DFT results

HSE06@PBE predicts that the (110) surface of zircon-type AsO4Y in I41/amd, No. 141 (thickness t = 5.0 Å) has a theoretical minimum direct band gap of 5.500 eV.

GGA-PBEsol gives Na substituting for Mg (site 1 of 2) in Mg2O4Si in P-3m1, No. 164 (25% Na-doped) a lattice parameter along the a axis of 5.991 Å, a lattice constant c of 4.936 Å, a ⟨dNN⟩ (dopant site, 6-fold coordination) of 2.279 Å and a relative variation of the volume per atom of 4.467 %.

SevenNet-0 (machine-learned potential) predicts that the (111) surface of L12 LaTl3 (thickness t = 11.1 Å) has a surface energy per unit area of 0.38 J/m^2.

GGA-PBE predicts that the neutral Si vacancy (site 1 of 2) in GePd6Si2 in P3, No. 143 (pure-element reservoirs, 27-atom supercell) has an energy of formation of 2.56 eV.

LDA gives a neutral Cu interstitial defect in InNaO2 in R-3m, No. 166 (pure-element reservoirs, 28-atom supercell) (remark: doubtful: it includes the strain energy of another functional's geometry) an energy of formation of 3.53 eV.

LDA predicts that a 2D sheet of BiSbSeTe2 in R3m, No. 160 (3-layer slab) has a theoretical minimum direct band gap of 0.312 eV.

GGA-PBEsol gives the (110) surface of MnZn in Pm-3m, No. 221 (thickness t = 12.5 Å) a magnetic moment of 1.54 μ_B/atom.

LDA gives Pb8PdPt in C222, No. 21 a N(E) within ~0.4 eV of EF of 0.496 states/eV per atom.

HSEsol gives CdMgSTe in P3m1, No. 156 ((0001) biaxial strain ε∥ = +1%, ordered-cell indexing) a theoretical maximum gap around the Fermi energy of 1.413 eV and a theoretical HOMO-LUMO energy gap ΔEHL of 1.413 eV.

PW91 gives the (010) surface of Ag2CoCu in C2/m, No. 12 (thickness t = 6.7 Å) a N(E) within ~0.2 eV of EF of 0.777 states/eV per atom, a spin polarization near the Fermi level of -68.84 % and a max. atomic spin moment ms of 1.849 μ_B.

GGA-PBE gives the neutral Al vacancy in AlNb6Sb in Pm-3, No. 200 (32-site supercell) a mean outward relaxation of the nearest neighbours around the defect of 0.031 Å and a displacement d_max of the most displaced host atom of 0.031 Å.

GGA-PBE gives NiPtSi in I-4m2, No. 119 a volume of 14.2 Å³/atom.